## LaZrSbO₆ (#163)
HSE06 hybrid DFT results
clamped-ion dielectric permittivity ε(∞): 3.67
refraction index: 1.92
birefringence Δn: 0.127
below-bandgap Fresnel reflectance: 0.099
electronic polarizability αe: 14.7 Å³ per formula unit

## LiAuS (#70)
r2SCAN meta-GGA results
mean on-site interatomic force constant (IFC) for Li: 28 N/m
mean on-site interatomic force constant (IFC) for Au: 116 N/m
mean on-site interatomic force constant (IFC) for S: 145 N/m

## lithium niobite (LiNbO₂) (#160), electrons
r2SCAN + SOC results
Seebeck coefficient S at T = 300 K and doping concentration 1e+18 cm⁻³: -730 uV/K
Seebeck coefficient S at T = 300 K and doping concentration 1e+19 cm⁻³: -532 uV/K
Seebeck coefficient S at T = 300 K and doping concentration 1e+20 cm⁻³: -337 uV/K
Seebeck coefficient S at T = 300 K and doping concentration 1e+21 cm⁻³: -157 uV/K

## TiFeIrAl (F-43m)
r2SCAN meta-GGA results
electron–LO-phonon coupling constant αe: 0.198
electron polaron binding energy Ep: 8.7 meV
hole–LO-phonon Fröhlich coupling αh: 0.149
hole polaron binding energy: 6.5 meV
polaron-renormalized hole effective mass: 0.44 m_0
mean longitudinal optical phonon energy: 44 meV

## Sr₆AlMo₃O₁₄ (#5)
r2SCAN+U and HSE06 results
remark: signs depend on the cell's orientation
piezoelectric coefficient e34: -0.02 C/m²
piezoelectric coefficient e36: 0.17 C/m²

## SrBe₃O₄ (#190)
HSE06 hybrid DFT results
clamped-ion dielectric permittivity ε(∞): 2.90
refraction index: 1.70
birefringence Δn: 0.014
below-bandgap Fresnel reflectance: 0.067
electronic polarizability αe: 7.51 Å³ per formula unit

## Bi4V2O11 (Cm), electrons
HSE06 + SOC results
maximum PF/τ at 300 K: 4.2 ×10¹⁰ W/(m K² s)
maximum PF/τ at 600 K: 10 ×10¹⁰ W/(m K² s)
maximum PF/τ at 900 K: 16 ×10¹⁰ W/(m K² s)

## huntite-type yttrium gallium borate, at 300 K
r2SCAN meta-GGA results
κL,a: 4.4 W/m·K
LTC along the b-axis: 4.4 W/m·K
c-axis phonon thermal conductivity kph: 6.5 W/m·K

## alpha-Ga2O3 (R-3c), holes
PBEsol on HSE06 bands results
remark: The power factor isn't converged with the carriers' mesh of wavevectors
a-axis drift mobility (300 K): 14 cm²/Vs
300 K charge-carrier drift mobility parallel to the c-axis: 13 cm²/Vs

## beta-molybdenum diboride, Mo 3d5/2 core level
HSE06 hybrid DFT results
BE relative to EF: 227.10 eV

## SrAgSeF (P4/nmm), holes
r2SCAN + SOC results
Seebeck coefficient S at T = 300 K and doping concentration 1e+18 cm⁻³: 545 uV/K
Seebeck coefficient S at T = 300 K and doping concentration 1e+19 cm⁻³: 348 uV/K
Seebeck coefficient S at T = 300 K and doping concentration 1e+20 cm⁻³: 168 uV/K
Seebeck coefficient S at T = 300 K and doping concentration 1e+21 cm⁻³: 68 uV/K

## monoclinic praseodymium niobate, at 300 K
r2SCAN meta-GGA results
heat-carrier mean free path (median): 11 nm
median group velocity of heat-carrying phonons: 2.9 km/s
median heat-carrier lifetime: 3.5 ps

## CaBi₄O₉ (#13), electrons
HSE06 + SOC results
Seebeck coefficient S at T = 600 K and doping concentration 1e+18 cm⁻³: -630 uV/K
Seebeck coefficient S at T = 600 K and doping concentration 1e+19 cm⁻³: -432 uV/K
Seebeck coefficient S at T = 600 K and doping concentration 1e+20 cm⁻³: -241 uV/K
Seebeck coefficient S at T = 600 K and doping concentration 1e+21 cm⁻³: -96 uV/K

## FeNbF₆ (#2)
r2SCAN+U results
mass-specific isochoric heat capacity at 298 K: 0.647 J/g·K

## SrSc2O4 (Cmcm), electrons
r2SCAN + SOC results
Seebeck coefficient S at T = 600 K and doping concentration 1e+18 cm⁻³: -565 uV/K
Seebeck coefficient S at T = 600 K and doping concentration 1e+19 cm⁻³: -368 uV/K
Seebeck coefficient S at T = 600 K and doping concentration 1e+20 cm⁻³: -181 uV/K
Seebeck coefficient S at T = 600 K and doping concentration 1e+21 cm⁻³: -57 uV/K

## ZnVO₃F (#11), holes
r2SCAN + SOC results
Seebeck coefficient S at T = 900 K and doping concentration 1e+18 cm⁻³: 889 uV/K
Seebeck coefficient S at T = 900 K and doping concentration 1e+19 cm⁻³: 691 uV/K
Seebeck coefficient S at T = 900 K and doping concentration 1e+20 cm⁻³: 493 uV/K
Seebeck coefficient S at T = 900 K and doping concentration 1e+21 cm⁻³: 294 uV/K

## Ba₂InAsS₅ (#36), electrons
r2SCAN + SOC results
Seebeck coefficient S at T = 300 K and doping concentration 1e+18 cm⁻³: -573 uV/K
Seebeck coefficient S at T = 300 K and doping concentration 1e+19 cm⁻³: -376 uV/K
Seebeck coefficient S at T = 300 K and doping concentration 1e+20 cm⁻³: -186 uV/K
Seebeck coefficient S at T = 300 K and doping concentration 1e+21 cm⁻³: -33 uV/K

## BaFe2(P2O7)F2 (Pmmn), at 300 K
r2SCAN+U results
frequency below which phonons contribute 50% of κL: 50 cm⁻¹
frequency below which phonons contribute 90% of κL: 234 cm⁻¹

## La₃NiGaS₇ (#173), at 300 K
r2SCAN meta-GGA results
frequency ω at which the normalized cumulative κL of 100 nm grains reaches 50%: 43 cm⁻¹
frequency ω at which the normalized cumulative κL of 100 nm grains reaches 90%: 109 cm⁻¹

## KCd(CO₃)F (#188)
r2SCAN meta-GGA results
electron–LO-phonon coupling constant αe: 3.87
electron polaron binding energy Ep: 161 meV
polaronic electron mass: 1.4 m_0
hole–LO-phonon Fröhlich coupling αh: 14.9
mean longitudinal optical phonon energy: 39 meV

## CuMg₂GaS₄ (#121)
r2SCAN meta-GGA results
root-mean-square displacement of Cu along one axis at 298 K: 0.132 Å
root-mean-square displacement of Mg along one axis at 298 K: 0.107 Å
root-mean-square displacement of Ga along one axis at 298 K: 0.095 Å
root-mean-square displacement of S along one axis at 298 K: 0.097 Å

## YSb3S6 (P21/m)
HSE06 + SOC results
undoped thermopower S at 900 K with relaxation time inversely proportional to the DOS: -546 uV/K

## KMnP (#129)
r2SCAN meta-GGA results
root-mean-square displacement of K along one axis at 298 K: 0.125 Å
root-mean-square displacement of Mn along one axis at 298 K: 0.096 Å
root-mean-square displacement of P along one axis at 298 K: 0.096 Å

## RbBe2(BO3)F2 (R32)
r2SCAN meta-GGA results
highest polar longitudinal optical phonon frequency: 1397 cm⁻¹